pristine monoclinic HfO2(-111), surface Hf atom (bonded to 6 O, and to C of the adsorbate; 1.1 Å below the adsorbate-free surface's top heavy atom) beside intact adsorbed CO, surface concentration Γ = 0.76 nm⁻²
functional: r2SCAN ΔSCF on r2SCAN+rVV10 geometries
remark: its lab check passed, but had no case like this; its calibration, in a metal, may not carry over; less sure for a transition metal in a compound
Hf 4f7/2 core-level binding energy (CLBE, from the surface's pre-adsorption vacuum level, aligned to one measured peak): 21.83 eV